Simulation summary

| Compound | Symmetry | System | Theory | Remark | Result |
|---|---|---|---|---|---|
| hydroxylated monoclinic ZrO2(-111), with 4.5 bridging OH per nm² | - | O atom (bonded to C, and to Zr of the surface; accepting an H bond from O) of intact adsorbed hexafluoroacetylacetone (enol), coverage 0.75 per nm² | PBEsol ΔSCF on r²SCAN+rVV10 geometries | not checked against measurements; at best metastable, as a reacted form is lower; a bond of the surface opens | core-level O 1s binding-energy shift (relative to O bonded to C in gaseous Hhfac) -2.61 eV |
| InGaZnO4 with an amorphous structure | - | In atom (neighbours O at 2.12, 2.15, 2.24 and 2.44 Å; nearest metal Ga at 2.96 Å; 2.63 Å from the defect) with the most spin in its sphere at an O vacancy holding one H (charge 0; as H on metal; the missing O was bonded to 1 Ga and 2 Zn; nearest metals Ga at 1.7 Å, Zn at 2.1 Å, In at 2.6 Å, Zn at 3.0 Å and Zn at 3.4 Å) | r2SCAN meta-GGA | not checked against measurements; a learned potential made the glass; this method's Ga and In couplings were 30 to 70% too small in two measured radicals; the isotropic part lacks core polarization; this form is never the stable one in HSE06 | Fermi contact term for ¹¹⁵In 7693 MHz; principal ¹¹⁵In hyperfine coupling constant of least magnitude 7619 MHz; ¹¹⁵In hyperfine interaction along the principal axis of second-strongest coupling 7623 MHz; principal ¹¹⁵In hyperfine coupling constant of greatest magnitude 7838 MHz |
| reaction Zr(N(CH3)2)(Cp)* → Zr(N(CH3)2)* + (Cp)* on Si-terminated ZrSi2(021) (axes c < a < b) | - | - | harmonic transition-state theory on RPBE//rev-vdW-DF2 | the barrier may be too low, as DFT didn't follow the whole path; a much lower path may exist | decadic logarithm of the forward rate coefficient in s⁻¹ at 200 °C 0.8; decadic logarithm of the forward rate coefficient in s⁻¹ at 300 °C 3.2; decadic logarithm of the forward rate coefficient in s⁻¹ at 400 °C 4.9; log10 of the backward rate constant in site⁻¹ s⁻¹ at 300 °C and unit coverages 7.1 |
| nickel silicide (NiSi) | Pnma | structure type MnP, b < a < c, biaxial tension with εxx = εyy and σzz = 0, z ⊥ (001) | r2SCAN meta-GGA | - | relative volume change at 14% biaxial strain 7.6 % |
| CoHCl → CoH + Cl (gas phase) | - | - | PBE0-D3(BJ)//ωB97X-D3(BJ) | not checked against measurements | ΔE_diss(0 K) 4.03 eV |
| Cl at the (10-13)[1-210] symmetric tilt grain boundary in hcp Ru | - | substituting for Ru 3.6 Å from the boundary plane, one solute atom per 0.67 nm² | r2SCAN meta-GGA | this method missed its lab check | segregation energy ΔE_seg from a bulk Ru substitutional site (negative if bound) -0.13 eV |
| interstitial H near the interface of Al2O3 on As-terminated In0.5Ga0.5As(001) | - | 1.3 Å into the In0.5Ga0.5As from interface 2, the lower As-terminated (001) face of In0.5Ga0.5As against Al2O3, bonded to 1 As at charge +1, bonded to 1 As at charge -1, Fermi level at the VBM of In0.5Ga0.5As, against H2 molecules | HSE06 hybrid DFT | one site in one model; not converged with the cell's size; not checked against measurements | E^f (q = -1) 0.71 eV |
| bare a-Al2O3 slab | - | reaction Al* + Hacnac(g) → Al(acnac)* + H* (on O) (acnac = 4-iminopent-2-en-2-olate) at a top Al atom (originally bonded to 3 O), surface area of 1.11 nm² per cell | r²SCAN+rVV10 | not checked against measurements; one patch of a glass that a learned potential made | reaction energy ΔE for taking up the ligand -2.64 eV |